monolayer of MoS2, then modified (S replaced by 2 O: 2.9 per nm²), recoil ejection of S from the surface, kick along the outward normal to the S atom, which has 4 S-Mo bonds to the surface and lies 2.17 Å below the highest atom, 1.40 nm² cell at 0 K, one trajectory after a recoil of 7.75 eV by r2SCAN molecular dynamics → displacement of S along the outward surface normal after 106.12 fs 3.54 Å, displacement of S along the outward surface normal after 130.12 fs 4.06 Å, displacement of S along the outward surface normal after 151.12 fs 4.54 Å, displacement of S along the outward surface normal after 172.12 fs 5.02 Å